At the hybrid DFT (HSE06) level, CdGa2GeN4 (I-42m) shows an electron effective mass m* of 0.18 m_0. According to DFT (PBEsol), TlHF2 (C2/m, monoclinic) has an electron effective mass m* of 0.59 m_0.